La_Hf–V_O pair at the 180° (100) DW in polar o-phase HfO₂ (Pca2_1), with the tetragonal pattern reversed and the polar layers in register, charge +1, defect at (0, 0, 0) and (0.25, -0.25, -0.25) of the non-polar parent's cell, 3-fold O site, one defect per 51 Å² of wall, wall moving with oxygen crossing the cation plane | r2SCAN+rVV10 (remark: not checked against measurements) | clean-wall barrier for an equal wall area 0.097 eV
the gas-phase protolysis HfF4 + HCl → HfClF3 + HF | ωB97M-V//ωB97X-D3(BJ) | quantum tunnelling correction factor at 100 °C from the Eckart model for the highest transition state 1 | quantum tunnelling correction factor at 200 °C from the Eckart model for the highest transition state 1 | quantum tunnelling correction factor at 300 °C from the Eckart model for the highest transition state 1 | quantum tunnelling correction factor at 400 °C from the Eckart model for the highest transition state 1
Sc + Sr system (two neutral atoms in free space), lowest electronic state found | scalar-relativistic r2SCAN | relative energy E_rel of the second-lowest vs. the lowest electronic configuration found at 0.3 Å 0.06 eV | relative energy E_rel of the second-lowest vs. the lowest electronic configuration found at 0.35 Å 0.03 eV | relative energy E_rel of the second-lowest vs. the lowest electronic configuration found at 0.4 Å 0.48 eV | relative energy E_rel of the second-lowest vs. the lowest electronic configuration found at 0.45 Å 0.48 eV | relative energy E_rel of the second-lowest vs. the lowest electronic configuration found at 0.5 Å 0.55 eV | relative energy E_rel of the second-lowest vs. the lowest electronic configuration found at 0.6 Å 0.43 eV
formation of [Ga(C₂H₄N₄)(H₂O)₅]³⁺ from [Ga(H₂O)₆]³⁺ and C₂H₄N₄ in water with loss of H₂O, ligand, in any protonation state: 3-amino-1,2,4-triazole | LC-ωPBE-D3(BJ)/SMD//B3LYP-D4 with no outer waters (remark: the same calculation in ωB97M-V/SMD missed its lab check; the method's mean absolute error on like measurements is 8.8 log units) | log10 K_assoc at T = 25 °C 4.9
C (carbon) (#227), Cl at a substitutional site (ClC), charge 0, spin 3/2, about C2v symmetry, nucleus: C with 3 C at 1.48 to 1.49 Å and 1 Cl at 2.05 Å, with the most spin, mean of 2 alike | DD-PBE0 on HSE06 geometries (remark: the ground state is unsure) | ¹³C Fermi contact term a 48.1 MHz | dipolar ¹³C hyperfine coupling constant T (A∥ = a_iso + 2T) 23.6 MHz | N↑ − N↓ in the atom's Voronoi cell 0.565 electrons
an isolated pair of neutral Sr and In atoms, lowest electronic state found | scalar-relativistic r2SCAN | relative energy E_rel of the second-lowest vs. the lowest electronic configuration found at 0.7 Å 0.36 eV | relative energy E_rel of the second-lowest vs. the lowest electronic configuration found at 0.8 Å 0.28 eV | relative energy E_rel of the second-lowest vs. the lowest electronic configuration found at 0.9 Å 0.43 eV | relative energy E_rel of the second-lowest vs. the lowest electronic configuration found at 1 Å 0.43 eV | relative energy E_rel of the second-lowest vs. the lowest electronic configuration found at 1.1 Å 0.39 eV | relative energy E_rel of the second-lowest vs. the lowest electronic configuration found at 1.2 Å 0.34 eV
amorphous mixed oxide of indium, gallium and zinc in the atomic proportions 4:2:3, O atom (bonded to 2 In and 2 Zn; 3.94 Å from the defect) at an O vacancy holding two H (charge 0; as two H on metals; the missing O was bonded to 3 In and 1 Zn; nearest metals Zn at 2.1 Å, In at 2.2 Å, In at 2.3 Å, In at 2.5 Å and Zn at 3.1 Å) | r2SCAN (remark: such values missed their lab check; a learned potential made the glass) | ¹⁷O NMR quadrupolar coupling parameter C_Q -2.07 MHz | η (EFG) 0.60
amorphous InGaZnO4, Ga atom (neighbours O at 1.82, 1.86 and 1.90 Å; H at 1.60 Å; nearest metal In at 3.17 Å; 1.6 Å from the defect) at an O vacancy holding one H (charge 0; as H on metal; the missing O was bonded to 1 In, 1 Ga and 1 Zn; nearest metals Ga at 1.8 Å, In at 2.0 Å, Zn at 2.5 Å, Zn at 2.8 Å and Ga at 3.6 Å) | LAK on r2SCAN geometries (remark: a learned potential made the glass; it may ionize in a larger cell; this form is never the stable one in HSE06) | atomic s spin population ρs in the PAW sphere -0.006 electrons | p-electron spin moment of the atom within its PAW sphere 0.000 electrons | spin-up minus spin-down d occupation in the atom's PAW sphere 0.011 electrons
α-cristobalite SiO₂(101) surface with 4.9 single silanol groups per nm², gain peak (mostly the N-C stretch of CH3 bonded to N) in the infrared difference spectrum (after less before, reacting groups only, field normal to the surface, 20 cm-1 line width) of the step O-H* + Hf(NEtMe)4 → O-Hf(NEtMe)3* + HNEtMe, 1.6 nm² cell | r2SCAN+rVV10 (remark: such values missed their lab check in r2SCAN+rVV10; the product may have lower forms) | harmonic frequency 1151 cm⁻¹
clean C54-TiSi₂(001), reaction AcOH → OAc* + H* (by O-H scission, with further changes of bonds; AcOH = acetic acid), 1.57 nm² cell | optB88-vdW//r2SCAN+rVV10 (remark: r2SCAN+rVV10 missed its lab check on barriers; includes a rearrangement of the surface; its electronic state is in doubt; other bonds change too; the slab has a lower form) | activation energy Ea referenced to the adsorbed state 0.85 eV
gas-phase ion-pair formation e⁻ + MoCl4(NMe2) → MoCl4⁻ + NMe2⁺ + e⁻ | ωB97M-V//ωB97X-D3(BJ) (remark: not checked against measurements; a ground state's spin is unsure; the ion is taken intact, though it has a lower isomer) | thermochemical threshold at 0 K 7.53 eV
dissociation of adsorbed Al(CH₃CH(CH₂)CH₃)Br into adsorbed AlBr and CH₃CH(CH₂)CH₃ on Al-terminated Al₃Ti(110) | r2SCAN+rVV10//rev-vdW-DF2 (remark: this method puts whole depositions too far uphill) | ΔE_rxn (species adsorbed separately) 0.54 eV
Mo (molybdenum) (#229), in shear on (110) along [1-10], other stresses relaxed | RPBE | true shear stress at a shear strain of 1.4% 2.06 GPa | true shear stress at a shear strain of 3.5% 5.15 GPa | true shear stress at a shear strain of 7% 9.96 GPa | true shear stress at a shear strain of 10.5% 14.0 GPa | true shear stress at a shear strain of 14% 16.6 GPa | true shear stress at a shear strain of 15.9% 17.0 GPa
Sc-Au-Al compound ScAuAl (#190), r2SCAN structure | PBEsol + Boltzmann transport with a constant mean free path (remark: the same calculation in r2SCAN missed its lab check; so anisotropic that a polycrystal's value can lie far from the mean) | effective carrier density derived from the magnitude of the averaged Hall coefficient at 295 K 0.544 ×10²² cm⁻³ | μH/λ at 295 K (mean free path λ in nm) 4.34 cm²/Vs
Mn substituting for one W atom in the first layer of the W(110) surface | r2SCAN+rVV10 on rescaled rev-vdW-DF2 geometries (remark: the same calculation in rev-vdW-DF2 missed its lab check on pure metals) | substitution energy relative to an isolated Mn atom and bulk W -3.55 eV | energy change on moving the impurity to this site from an equivalent site 4.4 Å below the surface -0.68 eV
Ta (Im-3m) | PBEsol on rescaled r2SCAN geometries (remark: not checked against measurements) | bulk Sharvin conductance per unit area in the [11̄1̄] direction at 300 K 1.80 ×10¹⁵ S/m²
reaction 1/2 [RhCl(PF3)2]2(g) + 1/2 H2O(g) → Rh(s) + 2 PF3(g) + 1/4 O2(g) + HCl(g) | ωB97M-V with measured sublimation enthalpies (remark: this method missed its lab check) | ΔrH(298 K) 1.80 eV
gas-phase dissociation VCl3(SMe) → VCl3 + SMe | B2GP-PLYP-D3(BJ)//ωB97X-D3(BJ) (remark: not checked against measurements) | BDE at 0 K 2.71 eV
Pt(001)/P4mm-PbTiO₃(001)/Pt(001) junction in short circuit, 17 cation planes thick, ending in PbO, at -2% biaxial strain, fcc Pt strained to fit the film, abrupt single-domain model | TASK on r2SCAN+rVV10 geometries (remark: the same calculation in r2SCAN+rVV10 missed its lab check; includes any change in the interface's bonding) | ΔΦB for electrons (P away from electrode − P toward electrode) 0.83 eV
amorphous In-Zn oxide (In:Zn = 1:1), O atom (bonded to 4 In; 2.99 Å from the defect) at an O vacancy holding one H (charge +1; as H on metal; the missing O was bonded to 4 In; nearest metals In at 2.1 Å, In at 2.1 Å, In at 2.4 Å, In at 2.5 Å and In at 3.6 Å) | HSE06 on r2SCAN geometries (remark: such values missed their lab check; a learned potential made the glass; the sign means little, as η is near 1) | ¹⁷O NMR quadrupolar coupling parameter C_Q 1.06 MHz
gaseous IrMeF2⁺, quartet, cation of: difluoro(methyl)iridium | ωB97X-D3(BJ) | ZPVE 1.114 eV | lowest vibrational frequency in the harmonic approximation 64 cm⁻¹ | highest ν_harm 3201 cm⁻¹
amorphous mixed oxide of indium, gallium and zinc in the atomic proportions 1:1:4, O atom (of a hydroxyl; neighbours Zn at 2.04 Å (which has 5 O), Zn at 2.05 Å (4 O), In at 2.14 Å (5 O); H at 0.991 Å; 0.99 Å from the defect) at interstitial H (charge +1; as a hydroxyl; nearest metals In at 2.5 Å, Zn at 2.5 Å, Zn at 2.5 Å, Zn at 2.7 Å and In at 2.8 Å), 1 eV broadening, energy scale calibrated to ZnO's measured peak | r2SCAN with half a core hole (remark: not checked against measurements; a learned potential made the glass; includes a lasting rearrangement of the glass) | O K-edge XAS peak cross-section (1st of 3 peaks) 0.87 Mb | O K-edge absorption cross section at the 2nd of 3 peaks 1.34 Mb | O K-edge XAS peak height (absolute cross section, 3rd of 3 peaks) 0.45 Mb
Cl substituting for Cu at the Σ5 (310)[001] symmetric tilt grain boundary in θ-CuAl2, one solute atom per 0.91 nm² | PBEsol (remark: not checked against measurements) | change in ideal work of separation per segregant atom, Rice-Wang thermodynamic model, segregant at its most favourable site on either fracture surface (negative if embrittling) -3.04 eV
bare (0001) surface of α-Al₂O₃, surface O atom (bonded to 2 Al, and to Si of the adsorbate; 0.4 Å above the adsorbate-free surface's top heavy atom) beside reacted SiMe3(OH) (split into C2H7OSi (on Al and O) and CH3 (on Al)), coverage 0.73 per nm² | r2SCAN ΔSCF on r2SCAN+rVV10 geometries (remark: its lab check passed, but had no case like this; other products may be lower) | oxygen 1s ionisation energy referred to the adsorbate-free surface's vacuum level after calibration against a single measured line 536.78 eV | O 1s binding energy shift relative to the substrate peak 1.44 eV | initial-state O 1s chemical shift referenced to the substrate signal 1.39 eV | final-state term of ΔEB(O 1s) relative to the substrate peak 0.05 eV
isolated Ge atom on bare Si(100) with tilted surface dimers in p(2×2) order | PBEsol (remark: not checked against measurements; probably depends on the cell's size) | adatom adsorption energy E_ads (gas-phase atom as zero, negative if bound) -3.937 eV
amorphous In-Ga oxide (In:Ga = 2:1), O atom (bonded to 2 In and 1 Ga; 3.37 Å from the defect) at an O vacancy holding one H (charge -1; as H on metal; the missing O was bonded to 2 In and 1 Ga; nearest metals In at 1.4 Å, In at 1.9 Å, Ga at 2.2 Å, In at 3.4 Å and In at 3.4 Å) | r2SCAN (remark: such values missed their lab check; a learned potential made the glass; metals trap two of the electrons, and in HSE06 such forms are almost never as stable as charge +1) | ¹⁷O NMR quadrupolar coupling parameter C_Q 5.64 MHz | η (EFG) 0.74
h-BN-like Al₀.₆₇Sc₀.₃₃N with 8.33% Lu substitution on the cation sublattice, layers constrained to be planar, stress-free, one quasi-random Al28Sc16Lu4N48 cell | r2SCAN (remark: not checked against measurements) | energy relative to the wurtzite phase 82.8 meV per formula unit
the aqueous cleavage of the Si-C bond of Si(CH2SiH3)2(OH)-CH2SiH3 (a cluster model of SiC or SiCO) by F⁻, 3 further explicit waters, etchant at 1 mol/L, associative path | r2SCAN-D4/SMD//B3LYP-D4 (remark: this method missed its lab check) | Gibbs free energy of association of the separated reactants into the reactant complex at 25 °C 16.5 kJ/mol | G(adduct intermediate) − G(separated reactants) at 25 °C 62.9 kJ/mol | Gibbs free energy of TS2 (Si–C bond cleavage with H transfer) relative to the separated reactants at 25 °C 138.6 kJ/mol | ΔG(separated reactants → product complex) at 25 °C -51.3 kJ/mol
reaction Ru(C6H6)(tmm)* → Ru(CH2C(CH)CH2)(C6H6)* + H* on Ru(0001) precovered with 12.6 O per nm², 1.59 nm² cell, tmm: trimethylenemethane | rev-vdW-DF2 (remark: this method puts whole depositions too far uphill; includes a transfer of charge that depends on the cell, and is probably overstated) | ΔE_rxn (species adsorbed separately) 0.11 eV
hydroxylated wurtzite ZnO(0001) (5.6 bridging OH/nm²), HfCl4 adsorbed, 1.08 nm² cell | rev-vdW-DF2//r2SCAN+rVV10 (remark: not checked against measurements; includes a rearrangement of the surface; the polar slab has an unscreened field) | molecular adsorption energy (negative if bound) -3.35 eV
SiCl₂N(CH₃)₂/PtSi(011), Si-terminated, axes b < a < c | r2SCAN+rVV10//rev-vdW-DF2 (remark: the same calculation in rev-vdW-DF2 missed its lab check) | formation energy w.r.t. CH₄(g), NH₃(g), SiH₄(g), HCl(g) and H₂(g) -2.07 eV
gas-phase reaction SiH₂Cl₂ + CH₃CH(CH₃)OH → SiHCl₂OCH(CH₃)₂ + H₂ | ωB97X-D3(BJ) | Si-O distance (new bond, first product) 1.61 Å | Mayer bond index for the Si-O bond formed in the first product 1.27 | Hirshfeld atomic charge of silicon in product 1 0.41 e | interatomic distance for the second product's new H-H bond 0.76 Å | Mayer bond order (MBO) of the H–H bond formed in the second product 1.00